- MgO (Fm-3m, no. 225), Li-Li pair (LiMg–LiMg), charge -1, spin 1/2, about C2v symmetry, nucleus: O with 4 Mg at 2.04 to 2.06 Å and 2 Li at 2.10 to 2.11 Å, 3.12 Å from the atom with the most spin: PBEsol on HSE06 geometries (remark: HSE06, which gave the structure, may spread the hole too far) ¹⁷O isotropic hyperfine coupling constant -4.70 MHz, axial component of the ¹⁷O hyperfine tensor, (A∥ − A_iso)/2 -14.6 MHz, CQ(¹⁷O) -1.59 MHz, site spin magnetisation (Voronoi-cell integration) 0.097 electrons
- sapphire (Al2O3), vacancy-Zn pair (VO–ZnAl), charge 0, spin 1/2, about C1 symmetry, nucleus: O with 3 Al at 1.80 to 1.94 Å and 1 Zn at 2.17 Å, 2.17 Å from the atom with the most spin: PBEsol on HSE06 geometries ¹⁷O isotropic hyperfine coupling constant -22.7 MHz, axial component of the ¹⁷O hyperfine tensor, (A∥ − A_iso)/2 -5.51 MHz, site spin magnetisation (Voronoi-cell integration) 0.035 electrons